Compound & Symmetry & Functional & Remark & Theoretical band gap [eV] \\
\hline
VMnFeGa & P$\bar{4}$3m, cubic & TPSS & doubtful & 0.0 \\